Simulation summary

orthorhombic Mg2TeO5 (Cmcm, orthorhombic) was studied in AFQMC on the volume (with the RPA's size correction), where its volume from auxiliary-field quantum Monte Carlo equals 12.16 Å³ per atom, its AFQMC volume correction equals -0.2 % and its bulk modulus K calculated with AFQMC equals 128.6 GPa.
Within AFQMC on the volume (with the RPA's size correction), AgPF6 (Fm-3m) is found to have a volume from auxiliary-field quantum Monte Carlo of 17.00 Å³ per atom and an AFQMC volume correction of 2.8 %.